{"formula": "Li2CdSnTe4", "sg": "Pmn21, orthorhombic", "xc": "r²SCAN+rVV10", "formation energy per atom [eV per atom]": -0.64}
{"formula": "SrMg2RuH8", "sg": "P-3m1, trigonal", "xc": "DFT-HSE06", "calculated energy gap [eV]": 3.83}
{"formula": "Fe5OsAl2", "sg": "P-4m2, tetragonal", "xc": "r²SCAN with spin-orbit coupling in second variation", "orbital magnetic moment of the most magnetic atom (r2SCAN) [μB]": 0.057}
{"formula": "Ni2Au", "sg": "Fd-3m, cubic", "xc": "DFT-r2SCAN", "volume per atom [Å^3/atom]": 12.7}
{"formula": "orthorhombic AgInS2", "xc": "DFT-r2SCAN", "magnetic moment per atom [μ_B/atom]": 0.00}
{"formula": "sinoite (Si2ON2)", "xc": "derived from diffusion Monte Carlo on cohesion (with LDA's fixed nodes) and from the RPA on formation and cohesion (on r²SCAN's orbitals)", "amount by which the random phase approximation underestimates the cohesive energy [eV per atom]": 0.27}
{"formula": "Ta2ReMn", "sg": "Fm-3m, cubic", "case": "double counting: fixed, bands: r2scan, kelvin: 600", "xc": "r²SCAN+DMFT at 600 K with a fixed double counting", "magnetic-ion character at the poorer band edge in DMFT, set to 0 if gapless or if a wide band determines the gap [%]": 0.00}
{"formula": "R8 Ge", "sg": "R-3", "xc": "DFT-r2SCAN", "formation energy per atom [eV per atom]": 0.18}
{"formula": "Pt3Ge5", "sg": "Pmn21", "xc": "DFT-r2SCAN", "formation energy per atom [eV per atom]": -0.36}
{"formula": "Na2Li2Mn2P2S", "sg": "I4mm, tetragonal", "xc": "DFT-r2SCAN", "maximum magnetic moment on an individual atom [μB]": 3.77, "magnetic polarization J [T]": 0.00, "magnetic energy difference ΔE = E_other − E_FM (lowest-energy other order) [meV per magnetic atom]": -556}
{"formula": "Mg5CdO6", "sg": "C2/m, monoclinic", "xc": "DFT-r2SCAN", "compression modulus [GPa]": 161}
{"formula": "Sr3Fe2B4C4AsP", "sg": "Aea2, orthorhombic", "xc": "DFT-PBEsol", "remark": "the magnetic order is undecided", "magnetic moment per atom [μ_B/atom]": 0.00}
{"formula": "CoTi2WN5", "sg": "Pmn21, orthorhombic", "xc": "DFT-r2SCAN", "formation energy per atom [eV per atom]": -1.02}
{"formula": "ZrMn2Fe6 (101)", "sg": "I41/amd, tetragonal", "xc": "DFT-r2SCAN", "surface energy σ [J/m²]": 2.09}
{"formula": "CuAuTa2Se5", "sg": "Cmcm, orthorhombic", "xc": "r²SCAN+rVV10", "formation energy per atom [eV per atom]": -0.48}
{"formula": "YAg2ScO4", "sg": "R-3m, rhombohedral", "xc": "DFT-r2SCAN", "magnetic moment per atom [μ_B/atom]": 0.00}
{"formula": "NbInSn", "sg": "P6222, hexagonal", "xc": "DFT-r2SCAN", "magnetic moment per atom [μ_B/atom]": 0.00}
{"formula": "GaGe2Bi", "sg": "I-42d, tetragonal", "xc": "r²SCAN+rVV10", "formation energy per atom [eV per atom]": 0.11}
{"formula": "Sr3Ca2O5", "sg": "Immm", "xc": "DFT-r2SCAN", "mass per unit volume [g cm⁻³]": 4.44, "E_compound − E_competing phases [meV per atom]": 28, "atomization energy per atom [eV per atom]": 5.42}
{"formula": "NiZnP2 (01-11)", "sg": "P-3m1, trigonal", "case": "no spin", "xc": "DFT-r2SCAN", "remark": "perhaps lowered by a distortion", "surface energy σ [J/m²]": 0.58}
{"formula": "PtTiSF6", "sg": "C2", "xc": "r²SCAN+U+rVV10", "mass per unit volume [g cm⁻³]": 5.16, "E_compound − E_competing phases [meV per atom]": 50}
{"formula": "Mg3O2S", "sg": "Cmcm, orthorhombic", "xc": "r²SCAN+rVV10", "magnetic moment per atom [μ_B/atom]": 0.00}
{"formula": "Zn2AlPN4", "sg": "Pmn21, orthorhombic", "xc": "r²SCAN+rVV10", "mass per unit volume [g cm⁻³]": 4.92, "atomization energy per atom [eV per atom]": 4.61}
{"formula": "MgGeO3", "sg": "P63/mmc, hexagonal", "xc": "DD-RSH-CAM with spin-orbit coupling", "calculated energy by which the lowest direct gap exceeds the band gap with the DD-RSH-CAM functional [eV]": 0.43}
{"formula": "ordered Ga0.5Al1.5O3", "sg": "I41/amd, tetragonal", "xc": "DFT-r2SCAN", "volume per atom [Å^3/atom]": 9.3}
{"formula": "Al2Mo3N6", "sg": "P6322, hexagonal", "xc": "DFT-r2SCAN", "mass per unit volume [g cm⁻³]": 6.67, "atomization energy per atom [eV per atom]": 5.76}
{"formula": "ZrWTe4", "sg": "P-6m2, hexagonal", "xc": "r²SCAN+rVV10", "formation energy per atom [eV per atom]": -0.45}
{"formula": "V3PdSb3", "sg": "Cm, monoclinic", "xc": "r²SCAN+rVV10", "mass per unit volume [g cm⁻³]": 7.25, "atomization energy per atom [eV per atom]": 4.20, "DOS(E_F) [per eV per atom]": 0.447}
{"formula": "FeRh2Al3", "sg": "P4/mmm, tetragonal", "xc": "DFT-r2SCAN", "calculated energy gap [eV]": 0.00}
{"formula": "Al4SiC2", "sg": "Pm", "xc": "DFT-r2SCAN", "formation energy per atom [eV per atom]": -0.07}
{"formula": "Sc2Te2S", "sg": "P-1, triclinic", "xc": "r²SCAN+rVV10", "formation energy per atom [eV per atom]": -1.68}
{"formula": "IrSi2", "sg": "Fm-3m", "xc": "DFT-r2SCAN", "shear modulus μ [GPa]": 28, "E-modulus [GPa]": 81}